Computed values

- W(110) (clean surface), MoF6 adsorbed on a full inhibitor layer of ethanol (bound by EtOH → C2H5O* + ½ H2; 6.7 per nm²), 1.48 nm² cell, gas at 10 Pa: transition-state theory on rev-vdW-DF2//r²SCAN+rVV10 (remark: not checked against measurements; it binds more strongly between the inhibitors; the adsorbed precursor is ionized, so this holds only at about one per cell; with estimated vibrations) log10(equilibrium coverage) of the molecularly adsorbed species at 400 °C, as a fraction of sites and with reactions neglected -0.5
- amorphous HfO2 surface with an OH density of 6.7 nm⁻², reaction [C6H6N]* + Hf(OiPr)4 → OiPr* + [C6H6N]Hf(OiPr)3 (Hf(OiPr)4 = tetraisopropoxohafnium) at a full inhibitor layer of aniline (bound by aniline + OH* → C6H6N* + H2O; 4.2 per nm²), 1.19 nm² cell: ωB97M-V//r²SCAN+rVV10 (remark: not checked against measurements; crowded by its periodic images; from a constrained structure, not a true saddle; one patch of a glass that a learned potential made) activation barrier from the adsorbed state 1.33 eV
- bare Ru(10-10), reaction Ru(EtCp)2 → Ru(EtCp)* + EtCp* (Ru(EtCp)2 = bis(ethylcyclopentadienyl)ruthenium) at a full inhibitor layer of aniline (bound by aniline → C6H6N* + ½ H2; 3.3 per nm²), 0.92 nm² cell: optB88-vdW//r²SCAN+rVV10 (remark: not checked against measurements; crowded by its periodic images; from a constrained structure, not a true saddle; its electronic state is in doubt; r2SCAN+rVV10's magnetism here may be an artefact; the inhibitors move aside, over an unknown barrier) activation barrier from the adsorbed state 5.82 eV
- clean TiN(100), reaction [C4H10Si]H* + Ru(EtCp)2 → [C4H10Si]Ru(EtCp)* + EtCpH (Ru(EtCp)2 = bis(ethylcyclopentadienyl)ruthenium) at a full inhibitor layer of butylsilane (bound by SiH3(nBu) → SiC4H11* + ½ H2; 5.6 per nm²), less one molecule per cell,, 1.78 nm² cell, gas at 10 Pa: transition-state theory on r²SCAN+rVV10 (remark: not checked against measurements; from a constrained structure, not a true saddle; other bonds change too; the final products' energy is unknown; with estimated vibrations) common logarithm of the net per-site reaction rate in s⁻¹ at 150 °C, competition from other reactions ignored -60.7, common logarithm of the net per-site reaction rate in s⁻¹ at 250 °C, competition from other reactions ignored -49.3, common logarithm of the net per-site reaction rate in s⁻¹ at 350 °C, competition from other reactions ignored -41.5